With r2SCAN+rVV10, we obtain for the (0001) surface of Ir2Te3S in P63mc a surface energy σ of 0.3 J/m^2.
With r²SCAN, we obtain for a (3 3 1)-oriented Ba<sub>2</sub>CaH<sub>6</sub> surface in Fm-3m, #225 (remark: perhaps lowered by a distortion) a surface energy σ of 0.1 J/m^2.